DFT results

We ran HSE06-D3//r2SCAN+rVV10 on SiH<sub>2</sub>I<sub>2</sub> adsorbed on OH-terminated amorphous SiO<sub>2</sub> (4.1 OH nm⁻²) (non-dissociative adsorption, θ = 0.69 nm⁻²) (remark: the same calculation in r2SCAN+rVV10 missed its lab check; one small patch, and a learned potential made the glass; the surface is metastable, as it has a lower form) and found that its adsorption energy (negative if bound) is -0.96 eV.